{"formula": "Ru3RhAu4", "sg": "C222", "xc": "DFT-PBEsol", "mean nearest-neighbour (NN) distance of ruthenium for a coordination number of 12 [angstrom]": 2.770}